Calculated properties

According to harmonic transition-state theory on RPBE//rev-vdW-DF2, Al(CH3)F2* dissociation into AlF2* and CH3* on Mo(110) (remark: no saddle, as the path falls straight to the products) has a log10 of the forward rate coefficient in s⁻¹ at 200 °C of 9.2, a log10 of the forward rate coefficient in s⁻¹ at 300 °C of 9.6, a log10 of the forward rate coefficient in s⁻¹ at 400 °C of 9.9, a log10 of the reverse rate constant in s⁻¹ at 300 °C, per site at unit coverages of 8.6 and a log₁₀ of the surface reaction probability per collision from the gas phase at 300 °C of 0.0.
According to harmonic transition-state theory on RPBE//rev-vdW-DF2, the reaction PH* → H* + P* on Rh(211) has a log10 of the forward rate coefficient in s⁻¹ at 200 °C of 11.7, a log10 of the forward rate coefficient in s⁻¹ at 300 °C of 12.0, a log10 of the forward rate coefficient in s⁻¹ at 400 °C of 12.1 and a log10 of the reverse rate constant in s⁻¹ at 300 °C, per site at unit coverages of 6.6.